Calculated properties

With G0W0@ωB97X-D3(BJ)//ωB97X-D3(BJ), we obtain for gaseous GeCl(OMe) (name: chloro(methoxo)germanium) a binding energy of occupied level 7 counted down from the HOMO, degenerate levels counted once of 17.6 eV. Calculations on gaseous SiH3(NEtMe) (name: (ethylmethylamino)silane) with G0W0@ωB97X-D3(BJ)//ωB97X-D3(BJ) yield a binding energy of occupied level 7 counted down from the HOMO, degenerate levels counted once of 15.1 eV, a binding energy of occupied level 8 counted down from the HOMO, degenerate levels counted once of 15.9 eV, a binding energy of occupied level 9 counted down from the HOMO, degenerate levels counted once of 16.0 eV and a binding energy of occupied level 10 counted down from the HOMO, degenerate levels counted once of 17.9 eV. Calculations on gaseous YCl3 (name: yttrium trichloride) with G0W0@ωB97X-D3(BJ)//ωB97X-D3(BJ) (remark: not checked against measurements) yield a binding energy of occupied level 7 counted down from the HOMO, degenerate levels counted once of 34.3 eV. With G0W0@ωB97X-D3(BJ)//ωB97X-D3(BJ), we obtain for gaseous SiClBrI (name: bromochloroiodosilyl radical) (remark: not checked against measurements) a binding energy of occupied level 7 counted down from the HOMO, degenerate levels counted once of 12.2 eV, a binding energy of occupied level 8 counted down from the HOMO, degenerate levels counted once of 12.9 eV, a binding energy of occupied level 9 counted down from the HOMO, degenerate levels counted once of 13.3 eV, a binding energy of occupied level 10 counted down from the HOMO, degenerate levels counted once of 13.6 eV, a binding energy of occupied level 11 counted down from the HOMO, degenerate levels counted once of 13.9 eV and a binding energy of occupied level 12 counted down from the HOMO, degenerate levels counted once of 14.2 eV.